Calculated properties

Q: What does r2SCAN give for the (10-11) surface of Pt4B [R-3m] (ending in 2 Pt over B)?
A: The mean in-plane tensile surface stress is 1.6 N/m.

Task: estimate the r2SCAN result for the (11-20) Y₂In surface [No. 194] (top layer Y₂In, then Y₂In).
Answer: mean in-plane tensile surface stress 1.3 N/m

Task: estimate the r2SCAN result for the (110) surface of ZrSb [P213] (ending in Sb over ZrSb).
Answer: mean in-plane tensile surface stress 1.9 N/m

Q: What does r2SCAN+rVV10 give for the (100) La₆Bi₂Sb₃Se surface [No. 12] (top layer La₂BiSb, then La₂SbSe)?
A: The mean in-plane tensile surface stress is 0.8 N/m.

Task: estimate the r2SCAN+U result for the (0001) surface of ZnMnO3 [R-3] (ending in Zn over 3 O).
Answer: mean in-plane tensile surface stress -1.2 N/m

Q: What does r2SCAN give for the (010) Sr₃AuSn₃ surface [No. 12] (top layer Sr₃AuSn₃, then Sr₃AuSn₃)?
A: The mean in-plane tensile surface stress is 0.2 N/m.

Q: What does r2SCAN give for the (10-11) delafossite PdCrO₂ surface (top layer half a layer of Pd, then O)?
A: The mean in-plane tensile surface stress is 1.4 N/m.

Q: What does r2SCAN give for the (110) surface of B2 ScCu [Pm-3m] (ending in ScCu over ScCu)?
A: The mean in-plane tensile surface stress is 1.6 N/m.

Task: estimate the r2SCAN result for the (101) LuFe₂Si₂ surface [No. 139] (top layer half a layer of Lu, then Fe).
Answer: mean in-plane tensile surface stress -0.1 N/m

Task: estimate the r2SCAN result for the (20-21) LaCo₃Ga₂ surface [No. 191] (top layer half a layer of Ga, then 2 Co).
Answer: mean in-plane tensile surface stress 2.0 N/m

Task: estimate the r2SCAN result for the (110) VMnAs surface [No. 129] (top layer half a layer of V, then MnAs).
Answer: mean in-plane tensile surface stress 1.0 N/m

Q: What does r2SCAN+rVV10 give for the (011) CsDyCdTe₃ surface [No. 63] (top layer Cd, then Te) (remark: 4f levels left out)?
A: The mean in-plane tensile surface stress is 0.1 N/m.

Q: What does r2SCAN give for the (001) surface of AuSn4 [I41/a] (ending in half a plane of Au over 2 Sn)?
A: The mean in-plane tensile surface stress is -0.1 N/m.

Task: estimate the r2SCAN result for the (111) dititanium carbide surface [No. 227] (top layer half a layer of C, then 4 Ti).
Answer: mean in-plane tensile surface stress 0.9 N/m

Task: estimate the r2SCAN result for the (101) surface of Y2Ni2Ga [Immm] (ending in half a plane of Ga over Y).
Answer: mean in-plane tensile surface stress 1.5 N/m

Task: estimate the r2SCAN result for the (001) α-Ta₃P surface (top layer half a layer of TaP, then 2 Ta).
Answer: mean in-plane tensile surface stress 3.8 N/m